DFT results

We ran r2SCAN on trigonal Co₃Zn₂Pb in P-3m1 and found that its E_f is 0.32 eV atom⁻¹.
We ran PET-MAD-S 1.6 (machine-learned potential) on monoclinic C₄H₇BrINS₂ in Cc and found that its E_f is -0.15 eV atom⁻¹.
When trigonal Cs₂NaAlI₆ in P-3m1 is calculated with r2SCAN, the E_f is -1.46 eV atom⁻¹.
We ran PBEsol on tetragonal Ti₅Mo₄Ir in P4/mmm and found that its E_f is -0.26 eV atom⁻¹.
When HfPt2S6 in P-31m is calculated with rev-vdW-DF2, the E_f is -0.81 eV atom⁻¹.
When cubic MgHf₃C in Pm-3m is calculated with PET-MAD-S 1.6 (machine-learned potential), the E_f is -0.36 eV atom⁻¹.
When tetragonal Ca₂MgPt₄Ge₃ in P-4m2 is calculated with TM (remark: doubtful: it includes the strain energy of another functional's geometry), the E_f is -0.76 eV atom⁻¹.
We ran SevenNet-l3i5+D3(BJ) (machine-learned potential) on tetragonal LaSnO₂Br in I4mm and found that its E_f is -2.40 eV atom⁻¹.